Simulation summary

crystal	space group	system	method	Seebeck coefficient α for a doping density of 1e+18/cm³ at 300 K [uV/K]	Seebeck coefficient α for a doping density of 1e+19/cm³ at 300 K [uV/K]	Seebeck coefficient α for a doping density of 1e+20/cm³ at 300 K [uV/K]	Seebeck coefficient α for a doping density of 1e+21/cm³ at 300 K [uV/K]
orthorhombic PbIn4Sr3	Cmcm	electron transport	HSE06 with spin–orbit coupling	2	2	2	-11